{"compound": "CH3CH2CHC adsorbed on Si-terminated hexagonal MoSi2(10-11)", "method": "rev-vdW-DF2", "d_min(C–Si), adsorbate C to surface Si [Å]": 1.91, "d_min(C–Mo), adsorbate C to surface Mo [Å]": 2.25, "d_max(C-C) within the adsorbate [Å]": 1.54}
{"compound": "CH on CsCl-type RuSi(110) terminated by both Ru and Si", "method": "rev-vdW-DF2", "d_min(C–Si), adsorbate C to surface Si [Å]": 1.82, "d_min(C–Ru), adsorbate C to surface Ru [Å]": 2.08, "C–H bond length in the adsorbate [Å]": 1.10}
{"compound": "CH3NHCH2CH adsorbed on Ni/Si-terminated NiSi(111)", "method": "rev-vdW-DF2", "d_min(C–Si), adsorbate C to surface Si [Å]": 1.94, "d_min(N–Si), adsorbate N to surface Si [Å]": 1.96, "C-C bond length of the adsorbed species [Å]": 1.53, "largest C-N bond length inside the adsorbate [Å]": 1.51}
{"compound": "CH2C(CH2)N adsorbed on Si-terminated NiSi2(111)", "method": "rev-vdW-DF2", "d_min(C–Si), adsorbate C to surface Si [Å]": 1.98, "d_min(N–Si), adsorbate N to surface Si [Å]": 1.70, "C–H bond length in the adsorbate [Å]": 1.10, "C-C bond length of the adsorbed species [Å]": 1.50, "C–N bond length in the adsorbate [Å]": 1.30}
{"compound": "CH₃CHCH₂ adspecies on the Si-terminated (011) surface of PtSi (cell axes b < a < c)", "method": "rev-vdW-DF2", "d_min(C–Si), adsorbate C to surface Si [Å]": 1.93, "C–H bond length in the adsorbate [Å]": 1.10, "d_max(C-C) within the adsorbate [Å]": 1.57}
{"compound": "CH₂ on the Si/Ti-terminated C54 TiSi₂(131) surface (a < b < c setting)", "method": "rev-vdW-DF2", "d_min(C–Si), adsorbate C to surface Si [Å]": 1.88, "d_min(C–Ti), adsorbate C to surface Ti [Å]": 2.23, "d_min(H–Ti), adsorbate H to surface Ti [Å]": 2.10, "largest C-H bond length inside the adsorbate [Å]": 1.12}
{"compound": "CHC(ads) on HfSi(210) (Si-term., b < c < a)", "method": "rev-vdW-DF2", "d_min(C–Si), adsorbate C to surface Si [Å]": 1.96, "d_min(C–Hf), adsorbate C to surface Hf [Å]": 2.14, "C-C bond length of the adsorbed species [Å]": 1.42, "C–H bond length in the adsorbate [Å]": 1.10}
{"compound": "CH2CCHC adsorbed on Co/Si-terminated CoSi(100)", "method": "rev-vdW-DF2", "d_min(C–Si), adsorbate C to surface Si [Å]": 1.85, "d_min(C–Co), adsorbate C to surface Co [Å]": 1.96, "d_max(C-C) within the adsorbate [Å]": 1.48, "largest C-H bond length inside the adsorbate [Å]": 1.10}